Calculated properties

We ran HSE06 (relaxed in HSE06) on F on O's site in amorphous In-Ga-Zn oxide (In:Ga:Zn = 1:2:1) (mean over sites) (remark: a learned potential made the glass; not checked against measurements; a lower hop is often missed; one hop doesn't show how mobile it is) and found that its lowest barrier to a single site-to-site hop of F, q = +1 is 1.80 eV.

When an interstitial O2 molecule in amorphous Ga-Zn oxide (Ga:Zn = 1:2) (mean over sites beside voids) is calculated with HSE06 hybrid DFT (remark: a learned potential made the glass; not checked against measurements; it may sooner change its charge at most sites; a lower hop is often missed; one hop doesn't show how mobile it is; the sites that gave a value needn't be typical), the lowest barrier for an elementary O2 migration step at charge 0 is 1.53 eV.

We ran HISS on molecular N2 at an interstitial site in a-Ga-Zn-O (Ga:Zn atomic ratio 2:1) (averaged over sites lining the voids) (remark: a learned potential made the glass; not checked against measurements; a lower hop is often missed; one hop doesn't show how mobile it is) and found that its lowest barrier for an elementary N2 migration step at charge 0 is 1.44 eV.

We ran HSE06 hybrid DFT on H interstitial in 3:1:2 (In:Hf:Zn) amorphous In-Hf-Zn oxide (average over sites) (remark: a learned potential made the glass; not checked against measurements) and found that its lowest barrier for a single proton hop to another O in the +1 charge state is 0.67 eV.